r2SCAN+rVV10 predicts that Sn2ZrSe4 in Pbam, No. 55 has a vibrational free energy (50 K) of 21 meV/atom, a vibrational free energy (100 K) of 14 meV/atom, a vibrational free energy (200 K) of -14 meV/atom, a vibrational free energy (298 K) of -53 meV/atom, a vibrational free energy (600 K) of -217 meV/atom and a vibrational free energy (1000 K) of -495 meV/atom.
r2SCAN with spin–orbit coupling gives hole carriers in Pt4TiHf2Sb4 in I-42m, No. 121 (remark: The undoped crystal's own electrons and holes change the coefficient by 10 μV/K or more up to 10¹⁸ per cm³ at 900 K, and the second set's often at heavier doping and lower temperature too. Those values hang on the gap, and on giving electrons and holes the same relaxation time. HSE06 gives these bands a gap of 1.19 eV) a Seebeck coefficient at 600 K (doping 1e+18 per cm³) of 658 μV/K, a Seebeck coefficient at 600 K (doping 1e+19 per cm³) of 460 μV/K, a Seebeck coefficient at 600 K (doping 1e+20 per cm³) of 266 μV/K and a Seebeck coefficient at 600 K (doping 1e+21 per cm³) of 102 μV/K.